DFT (r2SCAN) gives the asymmetric 52.2° grain boundary (5 -11 3)/(-5 -9 7) (Σ31) in fcc Rh a circumradius of the largest empty Delaunay sphere through the nuclei of 2.09 Å.

DFT (r2SCAN) gives the CsCl-type RhAl Σ13 (320)[001] symmetric tilt grain boundary a r_void,max (void center to nearest nucleus) of 2.19 Å.

DFT (r2SCAN) predicts that the extrinsic stacking fault on (1 1 1) with displacement vector 1/6[1 1 -2] on each of two planes in fcc Al has a circumradius of the largest empty Delaunay sphere through the nuclei of 2.00 Å.

DFT (r2SCAN) gives the asymmetric 45.0° grain boundary (4 -4 1)/(-1 -14 10) (Σ99) in CsCl-type NiAl a circumradius of the largest empty Delaunay sphere through the nuclei of 2.14 Å.

DFT (r2SCAN) predicts that an asymmetric Σ3 (332̄)//(1̄ 1̄ 14) tilt boundary about [11̄0] in BCC W has a r_void,max (void center to nearest nucleus) of 2.15 Å.

DFT (r2SCAN) predicts that the Σ13 (431)[-111] symmetric tilt grain boundary in diamond-cubic C has a r_void,max (void center to nearest nucleus) of 1.80 Å.

DFT (r2SCAN) predicts that the asymmetric 27.8° grain boundary (2 -8 7)/(-10 4 1) (Σ13) in L12 Al3Lu (remark: a lower structure may exist) has a circumradius of the largest empty Delaunay sphere through the nuclei of 2.42 Å.

DFT (r2SCAN) gives the twin boundary on the (111) plane of β-Ga₂O₃ a r_void,max (void center to nearest nucleus) of 2.03 Å.

DFT (r2SCAN) predicts that the Σ5 (430)/(100)[001] asymmetric tilt grain boundary in fcc Au has a r_void,max (void center to nearest nucleus) of 2.28 Å.

DFT (r2SCAN) gives the Σ33 (225)[11̄0] STGB in CsCl-type IrAl a r_void,max (void center to nearest nucleus) of 2.14 Å.

DFT (r2SCAN) gives the [11̄0] symmetric tilt Σ51(117) GB in face-centred cubic Cu a r_void,max (void center to nearest nucleus) of 1.95 Å.

DFT (r2SCAN) predicts that (224̄3)/(224̄3) symmetric tilt interface with common [11̄00] axis between two grains of hcp Hf has a r_void,max (void center to nearest nucleus) of 2.26 Å.

DFT (r2SCAN) predicts that the Σ31 (651)[-111] symmetric tilt grain boundary in bcc Ta (remark: may depend on the cell's size) has a r_void,max (void center to nearest nucleus) of 2.05 Å.

DFT (r2SCAN) gives the asymmetric 50° (3̄ 0 1)/(5̄ 1̄ 8) GB in C11b-WSi₂ (remark: a lower structure may exist) a circumradius of the largest empty Delaunay sphere through the nuclei of 2.38 Å.

DFT (r2SCAN) gives the Σ49 (853)[-111] symmetric tilt grain boundary in bcc Mo a r_void,max (void center to nearest nucleus) of 2.13 Å.

DFT (r2SCAN) gives the Σ3 (55-1)/(117)[1-10] asymmetric tilt grain boundary in rock-salt HfN a r_void,max (void center to nearest nucleus) of 2.18 Å.

DFT (r2SCAN) gives the Σ13 (320)[001] symmetric tilt grain boundary in rock-salt TiC a r_void,max (void center to nearest nucleus) of 1.93 Å.

DFT (r2SCAN) predicts that the (31-42) twin boundary in WC-type TaN (remark: a lower structure may exist) has a r_void,max (void center to nearest nucleus) of 2.12 Å.

DFT (r2SCAN) gives the (213̄1) twin boundary in hcp Os a r_void,max (void center to nearest nucleus) of 2.14 Å.

DFT (r2SCAN) predicts that the Σ67 (337)[1-10] symmetric tilt grain boundary in rock-salt TiN has a r_void,max (void center to nearest nucleus) of 2.00 Å.

DFT (r2SCAN) predicts that the (201) boundary between rutile TiO₂ grains tilted symmetrically about [010] (remark: may depend on the cell's size) has a r_void,max (void center to nearest nucleus) of 2.32 Å.

DFT (r2SCAN) predicts that an asymmetric Σ3 (552)//(112) tilt boundary about [11̄0] in BCC Nb has a r_void,max (void center to nearest nucleus) of 2.12 Å.

DFT (r2SCAN) gives the Σ9 (110) twist grain boundary in fcc Ir a r_void,max (void center to nearest nucleus) of 2.17 Å.

DFT (r2SCAN) gives the Σ19 (532)[-111] symmetric tilt grain boundary in rock-salt MgO a r_void,max (void center to nearest nucleus) of 2.16 Å.